First-principles data

We ran DFT (r2SCAN) on As3BiPd4Sr2 (space group P-4m2) and found that its Fermi-level DOS projected onto Sr 4d orbitals (per eV per Sr atom) is 0.32, its Fermi-level DOS projected onto Pd 4d orbitals (per eV per Pd atom) is 0.35, its Fermi-level DOS projected onto Bi 6s orbitals (per eV per Bi atom) is 0.043, its Fermi-level DOS projected onto Bi 6p orbitals (per eV per Bi atom) is 0.38, its Fermi-level DOS projected onto As 4s orbitals (per eV per As atom) is 0.057 and its Fermi-level DOS projected onto As 4p orbitals (per eV per As atom) is 0.52. We ran DFT (r2SCAN) on CP2V4 (space group P-62m) and found that its Fermi-level DOS projected onto V 3d orbitals (per eV per V atom) is 1.09, its Fermi-level DOS projected onto C 2p orbitals (per eV per C atom) is 0.084 and its Fermi-level DOS projected onto P 3p orbitals (per eV per P atom) is 0.078. We ran DFT (r2SCAN) on In2NiPt9 (space group P4/mmm) and found that its Fermi-level DOS projected onto Ni 3d orbitals (per eV per Ni atom) is 0.84, its Fermi-level DOS projected onto Pt 5d orbitals (per eV per Pt atom) is 0.87, its Fermi-level DOS projected onto In 5s orbitals (per eV per In atom) is 0.11 and its Fermi-level DOS projected onto In 5p orbitals (per eV per In atom) is 0.10. When Ir4Mg5Sn (space group C2/m) is calculated with DFT (r2SCAN), the Fermi-level DOS projected onto Ir 5d orbitals (per eV per Ir atom) is 0.45, the Fermi-level DOS projected onto Sn 5s orbitals (per eV per Sn atom) is 0.042 and the Fermi-level DOS projected onto Sn 5p orbitals (per eV per Sn atom) is 0.34. We ran DFT (r2SCAN) on GaMgZnZr (space group Pmmm) and found that its Fermi-level DOS projected onto Zr 4d orbitals (per eV per Zr atom) is 0.99, its Fermi-level DOS projected onto Zn 3d orbitals (per eV per Zn atom) is 0.010, its Fermi-level DOS projected onto Ga 4s orbitals (per eV per Ga atom) is 0.004 and its Fermi-level DOS projected onto Ga 4p orbitals (per eV per Ga atom) is 0.15. When Nb4Si3W (space group I4/mcm) is calculated with DFT (r2SCAN), the Fermi-level DOS projected onto Nb 4d orbitals (per eV per Nb atom) is 0.85, the Fermi-level DOS projected onto W 5d orbitals (per eV per W atom) is 0.82 and the Fermi-level DOS projected onto Si 3p orbitals (per eV per Si atom) is 0.16. When NSc4Se3 (space group Cmmm) is calculated with DFT (r2SCAN), the Fermi-level DOS projected onto Sc 3d orbitals (per eV per Sc atom) is 0.75, the Fermi-level DOS projected onto N 2p orbitals (per eV per N atom) is 0.041 and the Fermi-level DOS projected onto Se 4p orbitals (per eV per Se atom) is 0.072. When B6Mn2Sr (space group Immm) is calculated with DFT (r2SCAN), the Fermi-level DOS projected onto Sr 4d orbitals (per eV per Sr atom) is 0.12, the Fermi-level DOS projected onto Mn 3d orbitals (per eV per Mn atom) is 0.45 and the Fermi-level DOS projected onto B 2p orbitals (per eV per B atom) is 0.11. When C3TaZr2 (space group Pnma) is calculated with DFT (r2SCAN), the Fermi-level DOS projected onto Zr 4d orbitals (per eV per Zr atom) is 0.23, the Fermi-level DOS projected onto Ta 5d orbitals (per eV per Ta atom) is 0.36 and the Fermi-level DOS projected onto C 2p orbitals (per eV per C atom) is 0.16. When B7La2Re3 (space group Pcca) is calculated with DFT (r2SCAN), the Fermi-level DOS projected onto La 5d orbitals (per eV per La atom) is 0.16, the Fermi-level DOS projected onto La 4f orbitals (per eV per La atom) is 0.068, the Fermi-level DOS projected onto Re 5d orbitals (per eV per Re atom) is 0.56 and the Fermi-level DOS projected onto B 2p orbitals (per eV per B atom) is 0.082. We ran r²SCAN+rVV10 on PtTe2 (space group Cmcm) and found that its Fermi-level DOS projected onto Pt 5d orbitals (per eV per Pt atom) is 0.22, its Fermi-level DOS projected onto Te 5s orbitals (per eV per Te atom) is 0.025 and its Fermi-level DOS projected onto Te 5p orbitals (per eV per Te atom) is 0.32. We ran DFT (r2SCAN) on SrSc4Al5 (space group P4/mmm) and found that its Fermi-level DOS projected onto Sr 4d orbitals (per eV per Sr atom) is 0.40, its Fermi-level DOS projected onto Sc 3d orbitals (per eV per Sc atom) is 0.61 and its Fermi-level DOS projected onto Al 3p orbitals (per eV per Al atom) is 0.16. When ScTi2SnC (space group P4/mmm) is calculated with DFT (r2SCAN), the Fermi-level DOS projected onto Sc 3d orbitals (per eV per Sc atom) is 0.51, the Fermi-level DOS projected onto Ti 3d orbitals (per eV per Ti atom) is 1.09, the Fermi-level DOS projected onto Sn 5s orbitals (per eV per Sn atom) is 0.007, the Fermi-level DOS projected onto Sn 5p orbitals (per eV per Sn atom) is 0.062 and the Fermi-level DOS projected onto C 2p orbitals (per eV per C atom) is 0.062. We ran r²SCAN+rVV10 on Ba6Br3ClP2 (space group C2/m) and found that its Fermi-level DOS projected onto Ba 5d orbitals (per eV per Ba atom) is 0.63, its Fermi-level DOS projected onto P 3p orbitals (per eV per P atom) is 0.053, its Fermi-level DOS projected onto Br 4p orbitals (per eV per Br atom) is 0.027 and its Fermi-level DOS projected onto Cl 3p orbitals (per eV per Cl atom) is 0.019. We ran DFT (r2SCAN) on Dy2Ni3B6 (space group Cmmm) and found that its Fermi-level DOS projected onto Dy 5d orbitals (per eV per Dy atom) is 0.42, its Fermi-level DOS projected onto Ni 3d orbitals (per eV per Ni atom) is 0.48 and its Fermi-level DOS projected onto B 2p orbitals (per eV per B atom) is 0.17. We ran r²SCAN+rVV10 on PPdS4 (space group P-1) and found that its Fermi-level DOS projected onto Pd 4d orbitals (per eV per Pd atom) is 0.69, its Fermi-level DOS projected onto P 3p orbitals (per eV per P atom) is 0.030 and its Fermi-level DOS projected onto S 3p orbitals (per eV per S atom) is 0.66. We ran DFT (r2SCAN) on Ba3CaO9Pt2 (space group P-3m1) and found that its Fermi-level DOS projected onto Ba 5d orbitals (per eV per Ba atom) is 0.11, its Fermi-level DOS projected onto Ca 3d orbitals (per eV per Ca atom) is 0.029, its Fermi-level DOS projected onto Pt 5d orbitals (per eV per Pt atom) is 1.39 and its Fermi-level DOS projected onto O 2p orbitals (per eV per O atom) is 0.46. We ran DFT (r2SCAN) on YNi6Si6 (space group P-4b2) and found that its Fermi-level DOS projected onto Y 4d orbitals (per eV per Y atom) is 0.35, its Fermi-level DOS projected onto Ni 3d orbitals (per eV per Ni atom) is 0.31 and its Fermi-level DOS projected onto Si 3p orbitals (per eV per Si atom) is 0.16. When Ba12Pt5In (space group C2/m) is calculated with r²SCAN+rVV10, the Fermi-level DOS projected onto Ba 5d orbitals (per eV per Ba atom) is 0.49, the Fermi-level DOS projected onto Pt 5d orbitals (per eV per Pt atom) is 0.046, the Fermi-level DOS projected onto In 5s orbitals (per eV per In atom) is 0.028 and the Fermi-level DOS projected onto In 5p orbitals (per eV per In atom) is 1.09. When CuLaPd2 (space group Pnma) is calculated with DFT (r2SCAN), the Fermi-level DOS projected onto La 5d orbitals (per eV per La atom) is 0.54, the Fermi-level DOS projected onto La 4f orbitals (per eV per La atom) is 0.046, the Fermi-level DOS projected onto Pd 4d orbitals (per eV per Pd atom) is 0.11 and the Fermi-level DOS projected onto Cu 3d orbitals (per eV per Cu atom) is 0.088. We ran DFT (r2SCAN) on SrCoGa3 (space group P63/mmc) and found that its Fermi-level DOS projected onto Sr 4d orbitals (per eV per Sr atom) is 0.18, its Fermi-level DOS projected onto Co 3d orbitals (per eV per Co atom) is 0.54, its Fermi-level DOS projected onto Ga 4s orbitals (per eV per Ga atom) is 0.016 and its Fermi-level DOS projected onto Ga 4p orbitals (per eV per Ga atom) is 0.12. When La2Sb3Y (space group Immm) is calculated with r²SCAN+rVV10, the Fermi-level DOS projected onto La 5d orbitals (per eV per La atom) is 0.095, the Fermi-level DOS projected onto La 4f orbitals (per eV per La atom) is 0.024, the Fermi-level DOS projected onto Y 4d orbitals (per eV per Y atom) is 0.079, the Fermi-level DOS projected onto Sb 5s orbitals (per eV per Sb atom) is 0.00 and the Fermi-level DOS projected onto Sb 5p orbitals (per eV per Sb atom) is 0.078. We ran DFT (r2SCAN) on AlCoCu2Sc4 (space group R-3m) and found that its Fermi-level DOS projected onto Sc 3d orbitals (per eV per Sc atom) is 0.74, its Fermi-level DOS projected onto Co 3d orbitals (per eV per Co atom) is 0.34, its Fermi-level DOS projected onto Cu 3d orbitals (per eV per Cu atom) is 0.14 and its Fermi-level DOS projected onto Al 3p orbitals (per eV per Al atom) is 0.33. When MnFe4 (space group I4/m) is calculated with DFT (r2SCAN), the Fermi-level DOS projected onto Mn 3d orbitals (per eV per Mn atom) is 0.50 and the Fermi-level DOS projected onto Fe 3d orbitals (per eV per Fe atom) is 0.66.